Simulation summary

Formula	Space group	Theory	Result
VWTaRu	F-43m	MS2	volume 15 Å³ per atom
CsBa<sub>2</sub>O<sub>6</sub>At	R-3, No. 148	optB86b-vdW	hole mass (harmonic mean over directions) 1.922 m_e